Computed values

[DFT-r2SCAN] monoclinic Ag2HgGeSe2S2 (Pc, No. 7): net magnetic moment μ = 0.00 μ_B/atom